Q: What does MACE-MPA-0+D3(BJ) (machine-learned potential) give for In₄TeSeS₂ (space group P3m1)?
A: The elastic constant C44 is 6.65 GPa and the Hill-averaged Poisson ratio is 0.289.

Q: What does r2SCAN give for zinc-blende boron phosphide (-4.5% biaxial strain in (111), no Poisson relaxation)?
A: The E(ε) − E(0) is 78.95 meV atom⁻¹ and the mean biaxial stress (tension positive) is -25.92 GPa.

Task: estimate the Stillinger-Weber (force field) result for a nanosheet of MoWS₄ (in-plane uniaxial ε = +1.5%, ⊥ shortest lattice translation).
Answer: E(ε) − E(0) 2.148 meV atom⁻¹ and uniaxial membrane stress (negative in compression) 1.615 N/m

Q: What does GW (G0W0@PBE) give for InAl₂N₃ (space group P3m1)?
A: The calculated lowest direct band-gap energy E_dir is 2.294 eV.